Simulation summary

- magnesium silicide Mg3Si2, (100) slab, ~8 Å thick, outermost Mg replaced by Zn: HSE06 electronic DOS in a window of about ±0.2 eV centered on the Fermi energy 0.220 states/eV per atom
- Ti6WAl5 intermetallic [Cmmm], (010) slab, 18.5 Å thick layer: PBEsol electronic DOS in a window of about ±0.2 eV centered on the Fermi energy 0.996 states/eV per atom
- CaCuSn [P-62m], (10-10) surface, 12.7 Å film: vdW-DF3-opt2 electronic DOS in a window of about ±0.2 eV centered on the Fermi energy 0.549 states/eV per atom
- TaW4Mo intermetallic [P21/m], (010) slab, 8.9 Å thick layer: MS-PBEl electronic DOS in a window of about ±0.2 eV centered on the Fermi energy 0.693 states/eV per atom
- BaAu2ZnIn intermetallic [I-4m2], (100) slab, 9.0 Å thick layer: vdW-DF3-opt2 electronic DOS in a window of about ±0.2 eV centered on the Fermi energy 0.506 states/eV per atom
- molybdenum gallium carbide Mo2GaC, (10-10) slab, film thickness ~8 Å: vdW-DF3-opt1 electronic DOS in a window of about ±0.2 eV centered on the Fermi energy 0.828 states/eV per atom
- Rh2AgSn4 [R-3m]: HSE06 electronic DOS in a window of about ±0.2 eV centered on the Fermi energy 0.339 states/eV per atom
- Ti2Co intermetallic [I4/mmm], (101) slab, 11.3 Å thick layer: r2SCAN electronic DOS in a window of about ±0.2 eV centered on the Fermi energy 0.715 states/eV per atom, spin polarization near the Fermi level 1.06 %, largest on-site spin moment 1.140 Bohr magnetons
- eta-AuSn4 (010) surface [Ccce], 17.6 Å thick layer: r2SCAN (remark: doubtful) electronic DOS in a window of about ±0.2 eV centered on the Fermi energy 0.488 states/eV per atom
- NiAu2Zn2 intermetallic [C2/m], (001) slab, 10.6 Å thick layer: LDA electronic DOS in a window of about ±0.2 eV centered on the Fermi energy 0.435 states/eV per atom
- MoAl [Fd-3m], (001) surface, 9.3 Å film: r²SCAN+SOC (remark: doubtful) electronic DOS in a window of about ±0.2 eV centered on the Fermi energy 0.450 states/eV per atom
- MgAu3Zn4 intermetallic [C2/m], (010) slab, 9.1 Å thick layer: PBEsol electronic DOS in a window of about ±0.2 eV centered on the Fermi energy 0.288 states/eV per atom